Calculated properties

compound  space group  system  theory  result
TiMnFePt  F-43m  -  PBEsol+SOC  N(E) within ~0.2 eV of EF 0.469 states/eV per atom; maximum site-projected spin moment 3.268 μB; magnitude of the largest atomic orbital magnetic moment 0.048 μB
Li₄WO₅  P1̄, no. 2  Co-for-Li substitution (site 2 of 5), 1/16 substitution  DFT (PBEsol)  ΔE_sub 3.81 eV
Ga₂PAs  -  (110)-cut slab, thickness ~10 Å, Sb replacing the outermost As atoms  HISS  calculated smallest valence-to-conduction band gap at the same k-point 1.364 eV
MgPt₂Ni  I4/mmm, no. 139  (100) face, 3.9 Å slab  DFT (PBEsol)  surface energy 1.71 J/m2
NaBa₃Ta₂O₉  P3̄m1, no. 164  neutral Ta-site vacancy, supercell of 45 atoms  v2-sregTM  N(E) within ~0.4 eV of EF 0.674 states/eV per atom
Cs₂TcBr₆  Fm3̄m, no. 225  (110) face, 14.8 Å slab  DFT (PBEsol)  calculated bandgap 0.00 eV
LaY₅Al₄  P4/mmm, no. 123  (110) face, 10.0 Å slab  DFT (PBEsol)  surface energy 1.15 J/m2
Sr₂AlGeP  P2₁/m, no. 11  -  hybrid DFT (HSE06)  closest atom–atom distance 2.278 Å
U2N2Te  I4/mmm  C substituting for N, 1 in 10  DFT (PBEsol)  a 3.830 Å; cell length c 12.35 Å; average nearest-neighbor distance at the 4-coordinate dopant site 2.239 Å; relative change in volume per atom -0.054 %
Zr₃TiAs₄  P3m1, no. 156  neutral As-site vacancy (site 2 of 4), supercell of 32 atoms  r2SCAN+D3(BJ)  N(E) within ~0.4 eV of EF 0.455 states/eV per atom
SrCu₂O₂  I4₁/amd, no. 141  B-for-Cu substitution, 12.5% B-doped  DFT (r2SCAN)  cell length c 9.647 Å; average nearest-neighbor distance at the 2-coordinate dopant site 1.390 Å; relative change in volume per atom 0.195 %
infinite-layer SrCuO₂  -  -  WC  N(E) within ~0.4 eV of EF 0.218 states/eV per atom
Nb₆FeSn  Pm3̄, no. 200  -  DFT (r2SCAN)  N(E) within ~0.4 eV of EF 0.983 states/eV per atom
Na₂Li₄W₃O₁₂  P1̄, no. 2  -  DFT (PBEsol)  vt (polycrystal) 1.570 km/s; θD from the mean sound velocity 213.0 K
FrAt  Pm3̄m, no. 221  -  hybrid DFT (HSE06)  calculated bandgap 3.41 eV
CsKPb2Br6  Amm2  -  DFT (PBEsol)  incompressibility 18 GPa